Relaxed structures from a DFT study of the Cd vacancy at the Te core of the 30° Shockley partial in CdTe (F-43m)

They can include metastable forms and reference structures, such as a clean host or a free molecule. Learned potentials proposed many of the starting structures, and made any amorphous part.

The defect in the dipole's cell (Cd287Te288, charge +2), relaxed in r2SCAN:
575
Lattice="24.8616 -22.7179 1.0841 23.4425 22.7179 -1.3517 0 0 18.5481" pbc="T T T"
Te 14.414 10.843 -0.663
Cd 33.184 11.87 -0.679
Te 30.526 10.885 -0.559
Te 19.823 7.057 -0.481
Te 27.887 7.081 -0.456
Cd 30.543 8.055 -0.533
Te 22.49 10.846 -0.488
Cd 17.1 11.773 -0.549
Cd 25.165 11.802 -0.492
Te 17.133 14.631 -0.548
Te 25.195 14.644 -0.472
Cd 19.825 15.559 -0.471
Cd 27.869 15.615 -0.523
Cd 27.953 4.249 -0.357
Cd 22.498 8.001 -0.444
Te 19.896 18.409 -0.39
Te 27.955 18.455 -0.446
Cd 22.591 19.366 -0.37
Te 30.874 -0.509 -0.115
Cd 17.249 0.441 -0.099
Cd 25.494 0.462 -0.13
Cd 33.488 0.512 -0.127
Te 28.429 -4.27 0.086
Cd 23.019 -3.314 0.078
Cd 31.107 -3.348 0.116
Te 20.352 -4.251 0.163
Te 36.629 -4.208 0.204
Cd 36.607 -7.092 0.323
Cd 14.993 -3.184 0.337
Te 17.762 -8.024 0.364
Cd 12.363 -6.954 0.551
Te 12.296 -4.119 0.565
Cd 39.341 -3.386 0.607
Te 9.735 -8.021 0.716
Cd 7.186 -3.26 0.801
Te 7.501 -0.433 0.801
Te 39.607 -0.507 0.912
Te 47.616 -0.509 0.875
Cd 44.965 0.459 0.924
Cd 4.802 0.472 1.004
Te 4.942 3.308 1.294
Cd 7.657 4.22 1.27
Cd 39.965 4.375 1.323
Te 7.684 7.075 1.416
Te 39.939 7.179 1.406
Cd 10.38 8.002 1.542
Cd 37.247 0.757 1.569
Te 13.142 3.217 1.633
Te 37.263 3.513 1.635
Cd 34.538 8.131 1.621
Te 34.532 10.948 1.633
Cd 13.076 11.802 1.645
Te 15.777 7.065 1.743
Cd 15.795 4.21 1.791
Te 31.9 7.115 1.783
Cd 18.459 7.997 1.823
Te 18.458 10.849 1.776
Te 26.51 10.86 1.826
Cd 21.142 11.785 1.827
Cd 29.176 11.824 1.764
Te 21.177 14.633 1.843
Te 29.184 14.658 1.795
Cd 23.86 15.588 1.85
Te 21.258 3.297 1.949
Cd 31.93 4.291 1.868
Te 23.862 7.072 1.881
Cd 26.531 8.023 1.861
Te 23.945 18.431 1.931
Cd 26.63 19.411 1.882
Te 29.302 3.289 1.971
Cd 23.929 4.234 1.976
Cd 13.618 0.384 2.106
Te 18.77 -0.463 2.195
Te 26.841 -0.495 2.205
Te 34.88 -0.502 2.198
Cd 21.441 0.467 2.163
Cd 29.496 0.462 2.18
Cd 24.423 -18.458 2.44
Te 24.369 -4.256 2.406
Te 32.505 -4.263 2.444
Cd 27.046 -3.328 2.386
Te 21.739 -19.431 2.512
Te 24.488 -15.622 2.528
Cd 27.171 -14.666 2.499
Te 27.192 -11.826 2.526
Cd 29.877 -10.894 2.537
Te 29.864 -8.046 2.499
Cd 24.458 -7.093 2.498
Cd 32.547 -7.123 2.549
Cd 35.196 -3.371 2.488
Cd 18.97 -3.281 2.454
Cd 19.181 -14.605 2.628
Te 35.253 -11.855 2.62
Cd 21.829 -10.857 2.578
Te 21.779 -8.024 2.563
Te 16.317 -4.252 2.616
Te 19.145 -11.781 2.683
Te 37.954 -8.045 2.659
Cd 16.399 -7.079 2.673
Cd 13.753 -10.802 2.819
Te 13.711 -7.974 2.847
Cd 40.652 -7.152 2.853
Te 40.711 -4.286 2.925
Cd 8.401 -7.079 3.042
Cd 43.427 -3.37 3.014
Cd 11.088 -3.246 3.019
Te 8.434 -4.249 3.132
Te 43.612 -0.522 3.229
Cd 40.999 0.508 3.237
Cd 8.595 0.559 3.241
Te 3.415 -0.467 3.336
Te 11.207 -0.447 3.434
Cd 0.735 0.463 3.425
Te 41.203 3.312 3.62
Te 8.957 3.358 3.649
Cd 38.59 8.136 3.723
Cd 11.7 4.239 3.826
Te 11.707 7.087 3.894
Te 35.908 7.216 3.926
Cd 35.862 4.417 3.963
Te 14.418 10.847 3.98
Cd 33.173 11.862 3.962
Cd 14.409 7.982 4.051
Cd 30.537 8.049 4.104
Te 30.517 10.879 4.08
Cd 17.105 11.775 4.091
Cd 25.164 11.802 4.145
Te 17.139 14.633 4.089
Cd 27.857 15.611 4.12
Te 17.224 3.306 4.158
Te 33.29 3.32 4.19
Te 19.825 7.084 4.16
Te 27.88 7.076 4.183
Cd 22.507 8.012 4.194
Te 22.488 10.853 4.151
Te 25.186 14.643 4.169
Cd 19.832 15.561 4.162
Te 19.907 18.412 4.243
Te 27.922 18.45 4.208
Te 25.284 3.285 4.31
Cd 19.9 4.248 4.256
Cd 27.943 4.242 4.282
Cd 22.603 19.376 4.25
Te 22.784 -0.48 4.518
Te 30.873 -0.512 4.502
Cd 25.458 0.453 4.504
Cd 33.485 0.514 4.499
Te 14.936 -0.463 4.586
Cd 17.57 0.513 4.573
Te 25.759 -19.418 4.741
Cd 28.452 -18.463 4.7
Te 28.429 -4.274 4.704
Cd 22.995 -3.309 4.708
Cd 31.106 -3.35 4.746
Cd 20.448 -18.446 4.836
Te 28.513 -15.621 4.804
Cd 23.168 -14.663 4.849
Cd 31.207 -14.688 4.817
Cd 25.85 -10.886 4.843
Te 25.819 -8.046 4.808
Cd 28.499 -7.118 4.809
Te 20.317 -4.238 4.781
Te 36.63 -4.207 4.843
Te 20.486 -15.617 4.923
Te 23.17 -11.828 4.88
Te 31.227 -11.835 4.855
Cd 33.913 -10.897 4.929
Te 33.921 -8.034 4.878
Cd 20.417 -7.074 4.872
Cd 15.005 -3.259 4.937
Cd 17.793 -10.823 5
Te 17.735 -7.99 5.008
Cd 36.607 -7.091 4.962
Te 15.114 -11.761 5.118
Cd 12.408 -7.101 5.221
Cd 39.34 -3.384 5.244
Te 12.386 -4.272 5.32
Te 9.732 -8.03 5.354
Cd 7.147 -3.276 5.468
Te 39.602 -0.506 5.547
Te 47.652 -0.498 5.462
Cd 44.993 0.462 5.539
Te 7.351 -0.44 5.62
Cd 4.678 0.485 5.717
Cd 12.552 0.467 5.844
Cd 39.96 4.368 5.948
Te 4.893 3.32 5.954
Cd 7.586 4.275 5.958
Te 39.934 7.172 6.019
Te 7.662 7.115 6.08
Cd 37.237 0.751 6.2
Te 12.995 3.27 6.198
Cd 10.359 8.028 6.202
Te 37.258 3.507 6.266
Cd 34.539 8.116 6.255
Te 34.538 10.932 6.263
Cd 13.076 11.805 6.287
Cd 15.732 4.113 6.411
Te 15.741 6.987 6.388
Te 31.9 7.106 6.416
Te 18.437 10.813 6.417
Cd 29.168 11.818 6.402
Te 29.182 14.655 6.434
Cd 31.934 4.283 6.501
Te 23.85 7.061 6.521
Cd 18.421 7.956 6.469
Cd 26.521 8.015 6.5
Te 26.501 10.853 6.464
Cd 21.119 11.762 6.466
Te 21.156 14.612 6.482
Cd 23.836 15.571 6.488
Cd 26.584 19.391 6.531
Te 21.246 3.281 6.599
Te 29.305 3.283 6.602
Cd 23.923 4.224 6.623
Te 23.906 18.415 6.571
Te 26.864 -0.504 6.809
Te 34.869 -0.504 6.83
Cd 29.515 0.458 6.803
Cd 21.454 0.454 6.853
Te 24.384 -4.269 7.009
Cd 27.058 -3.337 7.01
Te 18.773 -0.486 6.972
Te 21.745 -19.426 7.143
Cd 24.433 -18.459 7.065
Cd 27.177 -14.674 7.125
Te 29.859 -8.05 7.134
Cd 24.465 -7.106 7.12
Te 32.499 -4.266 7.079
Cd 35.19 -3.372 7.123
Cd 19.002 -3.319 7.121
Te 24.491 -15.622 7.159
Cd 19.184 -14.638 7.246
Te 27.189 -11.831 7.16
Cd 21.837 -10.875 7.198
Cd 29.876 -10.9 7.172
Te 21.789 -8.043 7.166
Cd 32.542 -7.126 7.187
Te 19.158 -11.817 7.277
Te 35.247 -11.835 7.267
Te 37.955 -8.043 7.298
Cd 16.4 -7.028 7.338
Te 16.303 -4.182 7.328
Cd 13.779 -10.87 7.465
Te 13.755 -8.044 7.52
Cd 40.654 -7.151 7.488
Te 40.713 -4.285 7.56
Cd 43.428 -3.365 7.643
Cd 8.405 -7.094 7.685
Cd 11.126 -3.328 7.689
Te 8.449 -4.257 7.78
Te 43.62 -0.516 7.843
Cd 41.004 0.512 7.865
Te 3.315 -0.485 8.013
Cd 8.665 0.513 7.964
Cd 0.654 0.473 8.074
Te 11.317 -0.507 8.211
Te 8.915 3.328 8.299
Te 41.198 3.317 8.253
Cd 38.595 8.074 8.358
Cd 11.627 4.226 8.493
Te 11.692 7.072 8.536
Cd 35.857 4.397 8.6
Te 35.902 7.194 8.562
Te 14.409 10.825 8.616
Cd 33.173 11.819 8.594
Cd 14.399 7.96 8.694
Cd 30.538 8.033 8.737
Te 30.511 10.861 8.712
Cd 17.094 11.762 8.729
Te 17.127 14.62 8.726
Te 17.128 3.202 8.813
Te 33.283 3.309 8.827
Te 19.784 7.022 8.8
Te 27.88 7.07 8.816
Cd 22.467 7.975 8.83
Te 22.464 10.821 8.787
Cd 25.139 11.78 8.781
Te 25.163 14.622 8.804
Cd 19.818 15.551 8.8
Cd 27.835 15.589 8.756
Te 27.891 18.429 8.844
Te 25.301 3.281 8.944
Cd 19.829 4.178 8.892
Cd 27.956 4.241 8.916
Te 19.883 18.402 8.88
Cd 22.574 19.367 8.892
Te 22.892 -0.503 9.13
Te 30.865 -0.516 9.141
Cd 25.546 0.456 9.126
Cd 33.48 0.504 9.138
Te 28.423 -4.276 9.341
Cd 23.06 -3.333 9.335
Te 25.733 -19.413 9.389
Cd 28.423 -18.449 9.363
Te 25.811 -8.046 9.445
Cd 28.494 -7.122 9.446
Te 20.402 -4.302 9.388
Cd 31.102 -3.354 9.383
Cd 17.608 0.475 9.394
Cd 20.446 -18.444 9.468
Te 28.498 -15.61 9.452
Cd 23.165 -14.663 9.481
Cd 31.187 -14.67 9.488
Te 23.16 -11.826 9.519
Te 31.219 -11.822 9.504
Cd 25.843 -10.887 9.477
Te 33.918 -8.031 9.519
Cd 20.458 -7.135 9.502
Te 36.629 -4.204 9.478
Te 20.48 -15.614 9.561
Cd 17.817 -10.912 9.605
Cd 33.909 -10.893 9.584
Te 17.788 -8.087 9.584
Cd 36.604 -7.088 9.599
Te 15.134 -11.828 9.756
Cd 15.087 -3.563 9.812
Cd 12.404 -7.189 9.866
Cd 39.341 -3.383 9.879
Te 9.721 -8.075 9.99
Te 12.392 -4.36 9.991
Cd 7.119 -3.319 10.108
Te 47.603 -0.506 10.11
Te 39.611 -0.505 10.18
Cd 44.953 0.464 10.18
Te 7.286 -0.478 10.255
Cd 4.623 0.494 10.347
Te 15.062 -0.737 10.576
Cd 12.491 0.537 10.647
Te 4.889 3.319 10.601
Cd 39.962 4.363 10.592
Cd 7.596 4.252 10.652
Te 7.658 7.095 10.727
Te 39.933 7.167 10.675
Cd 37.242 0.746 10.836
Te 12.961 3.291 10.866
Te 37.258 3.503 10.905
Cd 10.36 7.997 10.868
Cd 34.531 8.085 10.894
Te 34.522 10.897 10.905
Cd 13.068 11.799 10.92
Te 15.725 6.963 11.027
Cd 29.156 11.78 11.037
Cd 15.746 4.086 11.13
Cd 31.932 4.27 11.142
Te 31.89 7.091 11.055
Cd 18.404 7.94 11.111
Cd 26.521 8.005 11.133
Te 18.43 10.798 11.051
Te 26.486 10.838 11.098
Cd 21.111 11.751 11.104
Te 21.147 14.602 11.118
Te 29.145 14.611 11.068
Cd 23.826 15.563 11.126
Te 21.263 3.287 11.22
Te 29.303 3.277 11.243
Cd 23.936 4.234 11.247
Te 23.849 7.065 11.151
Te 23.886 18.408 11.206
Cd 26.559 19.39 11.166
Te 26.864 -0.502 11.475
Te 34.872 -0.505 11.468
Cd 21.675 0.492 11.474
Cd 29.517 0.453 11.452
Te 19.058 -0.557 11.571
Cd 24.412 -18.45 11.711
Te 24.392 -4.27 11.671
Te 32.496 -4.265 11.718
Cd 19.133 -3.391 11.74
Cd 27.065 -3.335 11.654
Te 21.728 -19.426 11.783
Te 24.479 -15.615 11.8
Cd 27.164 -14.662 11.773
Te 27.182 -11.821 11.8
Cd 21.83 -10.881 11.846
Cd 29.87 -10.896 11.822
Te 21.791 -8.048 11.832
Te 29.855 -8.046 11.775
Cd 24.467 -7.108 11.766
Cd 32.54 -7.126 11.829
Cd 35.189 -3.374 11.76
Cd 19.181 -14.635 11.891
Te 35.245 -11.859 11.909
Te 19.147 -11.813 11.94
Te 37.948 -8.049 11.932
Cd 16.486 -7.347 11.979
Te 16.557 -4.529 11.97
Cd 13.776 -10.965 12.098
Te 13.78 -8.15 12.135
Cd 40.647 -7.155 12.126
Te 40.705 -4.289 12.198
Cd 8.371 -7.184 12.323
Cd 43.42 -3.369 12.287
Te 8.369 -4.356 12.414
Cd 11.068 -3.58 12.377
Te 43.613 -0.52 12.496
Cd 40.998 0.507 12.511
Te 3.272 -0.486 12.647
Cd 0.618 0.477 12.706
Cd 8.377 0.526 12.662
Te 10.949 -0.729 12.931
Te 8.977 3.286 12.947
Te 41.194 3.312 12.898
Cd 38.593 8.089 13.014
Cd 35.861 4.397 13.241
Te 11.698 7.02 13.187
Te 35.904 7.195 13.207
Te 14.407 10.829 13.247
Cd 33.17 11.813 13.238
Cd 11.757 4.157 13.344
Cd 14.386 7.964 13.331
Te 14.976 -0.639 13.362
Te 19.807 7.043 13.429
Cd 30.536 8.03 13.38
Te 22.469 10.829 13.425
Te 30.508 10.857 13.353
Cd 17.093 11.761 13.364
Cd 25.145 11.776 13.421
Te 17.128 14.62 13.361
Te 25.154 14.616 13.442
Cd 19.82 15.552 13.438
Cd 27.825 15.568 13.397
Te 17.195 3.221 13.456
Te 33.287 3.31 13.469
Cd 19.859 4.2 13.523
Te 27.878 7.071 13.455
Cd 22.485 7.986 13.468
Te 19.887 18.403 13.519
Te 27.854 18.404 13.473
Cd 22.579 19.371 13.537
Te 25.296 3.285 13.579
Cd 27.952 4.241 13.554
Te 22.888 -0.492 13.844
Te 30.873 -0.512 13.787
Cd 17.6 0.408 13.794
Cd 25.543 0.462 13.802
Cd 33.488 0.506 13.779
Te 25.724 -19.411 14.026
Cd 28.413 -18.442 14.004
Te 28.426 -4.271 13.987
Cd 31.105 -3.351 14.023
Cd 23.069 -3.323 13.999
Cd 20.439 -18.444 14.112
Te 28.496 -15.604 14.091
Cd 23.158 -14.661 14.126
Cd 31.197 -14.688 14.143
Te 31.22 -11.835 14.144
Cd 25.84 -10.884 14.121
Te 25.812 -8.043 14.091
Cd 28.493 -7.115 14.087
Te 20.412 -4.285 14.102
Te 36.625 -4.209 14.116
Cd 15.173 -3.399 14.149
Te 20.476 -15.615 14.206
Te 23.158 -11.826 14.165
Cd 33.911 -10.906 14.225
Te 33.916 -8.042 14.156
Cd 20.46 -7.116 14.165
Cd 36.601 -7.093 14.236
Cd 17.82 -10.932 14.298
Te 17.807 -8.11 14.338
Te 15.124 -11.813 14.434
Cd 12.448 -7.293 14.485
Te 12.559 -4.481 14.539
Cd 39.337 -3.386 14.519
Te 9.736 -8.084 14.626
Cd 7.075 -3.36 14.742
Te 39.607 -0.508 14.825
Te 47.614 -0.503 14.769
Cd 44.962 0.462 14.827
Te 7.099 -0.522 14.921
Cd 4.489 0.538 15.01
Te 4.9 3.337 15.232
Cd 39.96 4.364 15.236
Cd 7.647 4.205 15.285
Te 39.934 7.167 15.322
Te 7.679 7.061 15.368
Cd 37.242 0.748 15.484
Te 13.154 3.015 15.481
Te 37.258 3.504 15.55
Cd 10.387 7.973 15.515
Cd 34.54 8.111 15.535
Te 15.771 7.033 15.647
Te 34.538 10.926 15.55
Cd 13.069 11.797 15.555
Te 11.448 -0.513 15.721
Cd 15.691 4.17 15.716
Te 31.9 7.105 15.696
Cd 18.447 7.977 15.742
Te 18.448 10.831 15.688
Te 26.507 10.855 15.736
Cd 21.129 11.771 15.743
Cd 29.174 11.819 15.676
Te 29.191 14.654 15.699
Cd 31.936 4.283 15.781
Te 23.858 7.066 15.79
Cd 26.527 8.019 15.773
Te 21.158 14.619 15.757
Cd 23.838 15.571 15.769
Te 23.902 18.414 15.848
Cd 26.581 19.382 15.815
Te 21.256 3.293 15.86
Te 29.307 3.287 15.881
Cd 23.929 4.229 15.887
Te 26.879 -0.499 16.13
Te 34.871 -0.504 16.112
Cd 21.455 0.47 16.11
Cd 29.529 0.463 16.097
Te 18.793 -0.485 16.195
Te 24.399 -4.267 16.33
Cd 27.07 -3.333 16.303
Te 21.726 -19.426 16.424
Cd 24.408 -18.45 16.351
Te 24.477 -15.614 16.44
Cd 27.162 -14.665 16.413
Te 27.181 -11.822 16.44
Te 29.855 -8.042 16.412
Cd 24.472 -7.103 16.414
Te 32.497 -4.263 16.357
Cd 35.19 -3.373 16.399
Cd 19.015 -3.311 16.38
Cd 19.187 -14.648 16.546
Te 35.251 -11.877 16.546
Cd 21.837 -10.873 16.494
Cd 29.867 -10.891 16.452
Te 21.798 -8.042 16.488
Cd 32.54 -7.123 16.462
Te 19.164 -11.829 16.612
Te 37.95 -8.05 16.567
Cd 16.413 -7.074 16.597
Te 16.36 -4.251 16.57
Cd 11.118 -3.231 16.654
Cd 13.78 -10.878 16.772
Cd 40.649 -7.155 16.761
Te 40.709 -4.289 16.835
Te 13.761 -8.057 16.851
Cd 8.416 -7.092 16.947
Cd 43.424 -3.369 16.925
Cd 8.894 0.439 16.902
Te 8.477 -4.26 17.005
Te 43.617 -0.52 17.138
Cd 41.002 0.508 17.15
Te 3.277 -0.496 17.338
Cd 0.626 0.477 17.379
Te 9.086 3.228 17.548
Te 41.198 3.313 17.538
Cd 11.871 4.098 17.701
Cd 38.594 8.109 17.652
Te 11.74 6.981 17.822
Te 35.907 7.209 17.846
Cd 35.86 4.411 17.88
Cd 14.405 7.978 17.947
Te 17.184 3.277 18.055
Te 33.287 3.317 18.108
Te 14.621 -0.506 18.222
Te 25.296 3.29 18.217
Cd 19.854 4.207 18.163
Te 22.832 -0.485 18.428
Cd 28.425 -18.45 18.64
Te 25.733 -19.41 18.659
Te 28.5 -15.61 18.725
Cd 31.194 -14.676 18.748
Te 25.816 -8.041 18.737
Cd 28.497 -7.114 18.728
Cd 20.443 -18.445 18.757
Cd 23.163 -14.659 18.769
Te 23.164 -11.824 18.811
Te 31.223 -11.827 18.769
Cd 25.844 -10.882 18.762
Cd 33.913 -10.895 18.844
Te 33.92 -8.034 18.787
Cd 20.434 -7.082 18.794
Te 20.483 -15.616 18.859
Cd 17.807 -10.85 18.913
Te 15.131 -11.792 19.075
